When rhombohedral Cd2Li2NAs (R3m, rhombohedral) (at 10 GPa) is calculated with PBEsol, the DOS within ~0.2 eV of EF is 0.088 states/eV per atom.

We ran LDA on cubic VNdO3 (Pm-3m, cubic) and found that its DOS within ~0.2 eV of EF is 2.162 states/eV per atom, its spin polarization near EF is 81.47 % and its maximum site-projected spin moment is 3.279 μ_B.

We ran RPBE on cubic RuZrPb2O6 (Fm-3m, cubic) and found that its DOS within ~0.2 eV of EF is 0.290 states/eV per atom, its spin polarization near EF is -98.39 % and its maximum site-projected spin moment is 1.092 μ_B.

We ran r2SCAN on hexagonal ZrN (P63/mmc, hexagonal) and found that its DOS within ~0.2 eV of EF is 0.253 states/eV per atom.

When trigonal Al2SrSi2 (P-3m1, trigonal) is calculated with LAK, the DOS within ~0.2 eV of EF is 0.040 states/eV per atom.

We ran PBEsol on Au3Ag3Sn2 (Pmm2) (at 10 GPa) and found that its DOS within ~0.2 eV of EF is 0.304 states/eV per atom.

When a 2D sheet of GaAuSSe is calculated with r2SCAN+D3(BJ), the DOS within ~0.2 eV of EF is 0.554 states/eV per atom.

We ran vdW-DF-cx on orthorhombic Ni3FeMn2 (Pmmm, orthorhombic) (-2% uniaxial strain along [100]) and found that its DOS within ~0.2 eV of EF is 1.254 states/eV per atom, its spin polarization near EF is 23.66 % and its maximum site-projected spin moment is 2.337 μ_B.

When rhombohedral Hf2Pb3C3Sn2 (R3m, rhombohedral) is calculated with AM05, the DOS within ~0.2 eV of EF is 0.524 states/eV per atom.

When trigonal Al3Cu2 (P-3m1, trigonal) is calculated with PBEsol, the DOS within ~0.2 eV of EF is 0.250 states/eV per atom.

When orthorhombic InNiZr2Zn (Cmmm, orthorhombic) (at 10 GPa) is calculated with r2SCAN, the DOS within ~0.2 eV of EF is 0.508 states/eV per atom.

We ran vdW-DF-cx on trigonal Zn2SbBr (P3m1, trigonal) (+3% uniaxial strain along [1-100]) and found that its DOS within ~0.2 eV of EF is 0.119 states/eV per atom.

When orthorhombic V3GeN (Cmcm, orthorhombic) (at 2.5 GPa) is calculated with r2SCAN, the DOS within ~0.2 eV of EF is 0.689 states/eV per atom.

When monoclinic PtIrMn3Mo3 (Pm, monoclinic) is calculated with PBEsol, the DOS within ~0.2 eV of EF is 1.167 states/eV per atom.

We ran WC on orthorhombic SiC (Pmma, orthorhombic) and found that its DOS within ~0.2 eV of EF is 0.190 states/eV per atom.

We ran PBEsol on NiCu (P-6m2) (-1% biaxial strain in the (0001) plane) (remark: doubtful) and found that its DOS within ~0.2 eV of EF is 1.231 states/eV per atom, its strain energy per atom is 3.018 meV atom⁻¹ and its mean in-plane stress (negative in compression) is -4.303 GPa.